* orthorhombic UNiC2 (Amm2, no. 38): r²SCAN net magnetic moment μ 0.00 μB per atom
* orthorhombic Mg4FeH6 (Cmmm, no. 65): r²SCAN D_calc 2.51 g/cm³, energy relative to the most stable decomposition products 67 meV per atom, E_coh 2.51 eV per atom
* triclinic La2NiCrO6 (P-1, no. 2): r²SCAN atomic volume 11.7 Å3/atom
* orthorhombic CsBiHf2O6 (Pmc21, no. 26): PBEsol net magnetic moment μ 0.00 μB per atom
* orthorhombic cadmium germanium nitride (CdGeN2) (Pna21, no. 33): r²SCAN D_calc 6.74 g/cm³, E_coh 3.74 eV per atom
* BaMgOTe (P63mc): HSEsol formation enthalpy -2.08 eV per atom
* cubic Cs3CoF6 (Fm-3m, no. 225): r²SCAN atomic volume 19.9 Å3/atom
* orthorhombic CsHg2AlF6 (Imma, no. 74): r²SCAN net magnetic moment μ 0.00 μB per atom
* VReAs2 (P21/m): r²SCAN largest local moment 1.69 Bohr magnetons, volume magnetization μ_0M 0.00 T, magnitude of the spin polarization at the Fermi level 0.0 %, E(lowest non-FM order) − E(FM) -119 meV per magnetic atom
* tetragonal Cs2Tl3I5Br2 (P4/mmm, no. 123): r2SCAN+rVV10 formation enthalpy -1.03 eV per atom
* monoclinic LuYAl2O6 (P21/m, no. 11): r²SCAN atomic volume 10.1 Å3/atom
* tetragonal Cs2AuF5 (P4/mmm, no. 123): r2SCAN+rVV10 D_calc 5.28 g/cm³, E_coh 3.40 eV per atom
* trigonal Eu2Bi2S5 (P-3m1, no. 164): r2SCAN+D3 largest local moment 6.77 Bohr magnetons, volume magnetization μ_0M 0.70 T, magnitude of the spin polarization at the Fermi level 75 %, E(lowest non-FM order) − E(FM) 0.0 meV per magnetic atom
* monoclinic Li3BiF6 (P21/m, no. 11): r²SCAN D_calc 5.14 g/cm³, energy relative to the most stable decomposition products 67 meV per atom, E_coh 4.11 eV per atom
* Ba2AcBiO6 (Pc): r²SCAN formation enthalpy -2.51 eV per atom
* cubic BaFe6N2 (Fd-3m, no. 227): the learned potential PET-OMATPES, at its own relaxed structure and not DFT's volume after relaxation with a machine learning potential 15.69 Å3/atom, MLIP formation energy (MLIP-relaxed structures) 0.097 eV per atom, ΔE_MLIP vs. competing phases (all phases MLIP-relaxed) 341 meV per atom